Formula & Case & Functional & Remark & Result \\
\hline
pseudomorphic Zn film on the bare TiC(100) surface & 3 monolayers & r²SCAN+rVV10 & - & work function 3.60 eV; minimum first-layer–substrate C distance 2.00 angstrom; net atomic charge from Bader analysis, per first-layer atom 0.17 e; absolute value of the Hirshfeld-projected spin moment per atom, top layer 0.00 μ_B \\
the gas-phase dissociative electron attachment e⁻ + SiMeCl3 → SiCl3 + CH3⁻ & - & r²SCAN-D4//ωB97X-D3(BJ) & not checked against measurements & thermochemical threshold E$_{th}$(0 K) 3.80 eV \\
SiCl$_{3}$N(CH$_{3}$)$_{2}$* decomposition to N(CH$_{3}$)$_{2}$* + SiCl$_{3}$* on an Ni-terminated δ-Ni$_{2}$Si(100) slab with axes labelled so that b < a < c & - & harmonic transition-state theory on RPBE//rev-vdW-DF2 & DFT didn't follow the whole path & decadic logarithm of the forward rate coefficient in s⁻¹ at 200 °C 1.9; decadic logarithm of the forward rate coefficient in s⁻¹ at 300 °C 3.8; decadic logarithm of the forward rate coefficient in s⁻¹ at 400 °C 5.1; log10 of the reverse rate constant in s⁻¹ at 300 °C, per site at unit coverages -0.7; log10 of the reactive sticking probability at 300 °C -16.0 \\
dissociation of adsorbed HCl into Cl* and H* on Mo(321) at a Cl precoverage of 9.0 nm⁻² & periodic surface cell of 1.11 square nanometres & harmonic transition-state theory on rev-vdW-DF2 & this method missed its lab check on clean surfaces' barriers; the layer rearranges into a higher form than its reference, and a lower one may exist; the saddle is mainly another motion than the bond's breaking & decadic logarithm of the forward rate coefficient in s⁻¹ at 200 °C 6.4; decadic logarithm of the forward rate coefficient in s⁻¹ at 300 °C 7.4; decadic logarithm of the forward rate coefficient in s⁻¹ at 400 °C 8.2; log10 of the reverse rate constant in s⁻¹ at 300 °C, per site at unit coverages -1.7; log10 of the probability of reaction per impinging gas molecule at 300 °C, provided the layer does not block it -5.0 \\